Formula  System  Method  Product-state bond length of the newly formed Si–Si bond [Å]  Length of the newly formed H-Si bond in the product [Å]
H-covered Si(110) surface, apart from the reacting sites  reaction SiH3CH3(g) → SiH2CH3* + H* (dissociative adsorption) at two top atoms that surface each other across a trough (bare Si and bare Si), lateral cell area of 1.25 nm²  r2SCAN+rVV10  2.36  1.49